| crystal | space group | case | functional | result |
|---|---|---|---|---|
| Zr2Rh3Pd3 | Pmmm, No. 47 | - | r2SCAN | crystal density 10.78 g cm⁻³; energy relative to the most stable decomposition products 41 meV atom⁻¹; cohesive energy per atom 5.74 eV/atom; electronic density of states at the Fermi level N(E_F) 0.77 per eV per atom |
| Co4Al3Sn | R-3m, No. 166 | - | r2SCAN | shear modulus of elasticity 103 GPa; Young's modulus (Y) 258 GPa |
| Cu2BeSnSe4 | I-4 | (100) surface | r2SCAN+rVV10 | specific surface energy 0.82 J m⁻² |
| cubic perovskite lead zirconium oxide | - | - | HSE06 | theoretical E_g (direct) 3.48 eV; theoretical E_gap with SO coupling 3.10 eV |